formula & space group & functional & result \\
\hline
Hf2ZrVSe8 & P-3m1 & LDA & magnetic moment per atom 0.09 μB/atom \\
O₃SeZr₂ & Pmm2, No. 25 & PBE & me* 0.55 m0 \\